{"formula": "trigonal BaMg₂P₂(101̄1) on an orthorhombic SiSe₂(010) substrate", "xc": "r2SCAN+rVV10", "interfacial work of separation [J/m^2]": 0.291, "shortest nearest-neighbor distance across the interface [angstrom]": 2.88, "interfacial dipole [eV]": -0.278}